{"formula": "non-crystalline In-Zn oxide of metal composition In:Zn = 1:3", "case": "Zn atom (bonded to 4 O; 3.15 Å from the defect) at interstitial H (charge -1; as H on metal; nearest metals Zn at 1.6 Å, Zn at 2.4 Å, Zn at 2.4 Å, Zn at 2.7 Å and Zn at 3.2 Å)", "xc": "r2SCAN meta-GGA", "remark": "such values missed their lab check; a learned potential made the glass; usually not the lowest form at this charge; includes a lasting rearrangement of the glass", "electric quadrupole interaction constant C_Q(⁶⁷Zn) [MHz]": 23.5, "ηQ": 0.28}
{"formula": "zinc-blende GaP", "sg": "F-43m", "case": "Mg on Ga's site next to O on P's site, charge -1, spin 1/2, about Cs symmetry, nucleus: Ga with 4 P at 2.35 to 2.36 Å, 3.87 Å from the atom with the most spin, mean of 2 alike", "xc": "PBEsol on HSE06 geometries", "Voronoi spin population of the atom [electrons]": 0.027}